Computed values

compound & case & method & remark & result \\
\hline
reaction of the F⁻ anion with SiF$_{3}$–GeH$_{3}$ (model compound for SiGe) that cleaves the Si–Ge linkage in water & 3 further explicit waters, etchant at 1 mol/L, associative path & ωB97M-V/SMD//B3LYP-D4 & this method missed its lab check & electronic energy of the fourth transition state relative to the separated reactants (2 H transfers) -51.5 kJ/mol; ΔE$_{el}$(separated reactants → product complex) -183.9 kJ mol⁻¹ \\
aqueous cleavage of the Si-O bond of SiF3-OPO(OH)2 (a cluster model of phosphosilicate glass) by F⁻ & 3 further explicit waters, etchant at 1 mol/L, associative path & ωB97M-V/SMD//B3LYP-D4 & this method missed its lab check & electronic energy of the fourth transition state relative to the separated reactants (Si-O breaks and 2 H transfers) -135.1 kJ/mol; ΔE$_{el}$(separated reactants → product complex) -162.4 kJ mol⁻¹ \\
Si–N bond-breaking reaction between H$_{2}$F$_{3}$⁻ and a cluster mimicking silicon nitride (SiF$_{3}$-N(SiH$_{3}$)$_{2}$) under aqueous conditions & 3 further explicit waters, etchant at 1 mol/L, associative path & ωB97M-V/SMD//B3LYP-D4 & this method missed its lab check; no saddle was found, so a constrained structure stands in for it & TS4 electronic energy relative to infinitely separated reactants (Si-N bond scission) -126.7 kJ mol⁻¹ \\
H$_{2}$SO$_{4}$-assisted hydrolysis of the Si–O bond in the SiO$_{2}$ cluster model SiF$_{3}$-OSi(OH)$_{3}$ in aqueous solution & 3 further explicit waters, etchant at 1 mol/L, its parts already together, associative path & ωB97M-V/SMD//B3LYP-D4 & this method missed its lab check; the vibrations don't confirm a saddle & TS4 electronic energy relative to infinitely separated reactants (Si-O bond scission) -21.5 kJ mol⁻¹ \\